At the r²SCAN+rVV10 level, amorphous Hf0.59Al0.3Ti0.11O1.85 (remark: a learned potential made the glass) shows an electronic dielectric constant ε$_{el}$ of 4.01 and a static dielectric constant of 16.6.
At the r²SCAN+rVV10 level, glassy (SnO$_{2}$)$_{0.76}$(In$_{2}$O$_{3}$)$_{0.17}$(WO$_{3}$)$_{0.07}$ (remark: a learned potential made the glass) shows an electronic dielectric constant ε$_{el}$ of 4.38 and a static dielectric constant of 16.1.